Calculated properties

At the WC level, AlGaS3 (No. 9) shows a harmonic average of the effective mass of holes over crystal directions of 1.538 mₑ.